{"formula": "amorphous SiO2 with 4.1 OH/nm²", "case": "band of the O-H stretch of hydrogen-bonded OH bonded to Si (the lower in wavenumber of 2 such; one mode per cell) at the reacting site before the step O-H* + O-SiH3* → (O)2SiH2* + H2 (earlier: SiH3(NiPr2) binds at O-H and loses NiPr2 as HNiPr2), 1.5 nm² supercell", "xc": "rev-vdW-DF2", "remark": "such values missed their lab check in r2SCAN+rVV10; one small patch, and a learned potential made the glass", "harmonic wavenumber [cm-1]": 3315}
{"formula": "silicon (001) (clean, 2x1 reconstruction)", "case": "band of the Sn-H stretch of SnH3 bonded to Si (the higher in wavenumber of 2 such; one mode per cell) at the reacting site after the step SnH4(g) → SnH3* + H* (at the two atoms of one dimer (bare Si and bare Si)), 2.4 nm² supercell", "xc": "PBEsol", "remark": "the product may have lower forms", "harmonic wavenumber [cm-1]": 1866}
{"formula": "amorphous HfO2 with 6.7 OH per nm²", "case": "band of the bend of OH bonded to Hf (mixed with the bend of OH bonded to two Hf; the lower in wavenumber of 2 such; one mode per cell), 1.2 nm² cell", "xc": "PBEsol", "remark": "such values missed their lab check in r2SCAN+rVV10; one small patch, and a learned potential made the glass", "harmonic wavenumber [cm-1]": 525}
{"formula": "β-Si3N4(0001) surface terminated with 6.0 NH2 and 6.0 NH per nm²", "case": "gain peak (mostly the bend of NH bonded to two Si; the 2nd highest in wavenumber of 3 such) in the infrared difference spectrum (after less before, reacting groups only, field normal to the surface, 20 cm-1 line width) of the step N-H* + SiH2I2 → N-SiH2I* + HI, 1.5 nm² supercell", "xc": "r2SCAN+rVV10", "remark": "such values missed their lab check in r2SCAN+rVV10; the product may have lower forms", "harmonic wavenumber [cm-1]": 1205}
{"formula": "Ge(110) with adsorbed H covering the rest of the surface", "case": "band of the wag of SiH2 bonded to C and Ge (mixed with the rock of CH3 bonded to Si; Si-C stretch of CH3 bonded to Si; one mode per cell) at the reacting site after the step SiH3CH3(g) → SiH2CH3* + H* (at two bonded surface atoms (bare Ge and bare Ge)), 1.4 nm² supercell", "xc": "rev-vdW-DF2", "remark": "the product may have lower forms", "harmonic wavenumber [cm-1]": 648}
{"formula": "Ga1 In1 O4 Zn1", "sg": "P2/m, #10", "case": "N–N complex (N_O–N_O), Ga and Zn ordered in rows, charge +2, C1 symmetry, local vibrational mode: the only one, mainly a stretch of N-N", "xc": "r²SCAN", "remark": "its lab check passed, but had no case like this; the ground state's spin is unsure", "harmonic wavenumber [cm-1]": 1348, "harmonic wavenumber (¹⁵N in place of ¹⁴N at both of the defect's N) [cm-1]": 1303}
{"formula": "4H-SiC", "case": "C–Mg complex (C_i–Mg_Si), 4H polytype, charge -2, Cs symmetry, local vibrational mode: the 3rd highest of 3, in a phonon gap", "xc": "r²SCAN", "remark": "its lab check passed, but had no case like this", "harmonic wavenumber [cm-1]": 666, "harmonic wavenumber (¹³C in place of ¹²C at the defect's C) [cm-1]": 662}